Calculated properties

* hexagonal Na3Sb in P63/mmc: r2SCAN theoretical electronic band gap 1.0 eV; vs experimental value: band gap 1.1 eV (α)
* monoclinic Cr2CuS2Te2 in Cm: HSE06 theoretical electronic band gap 0.0 eV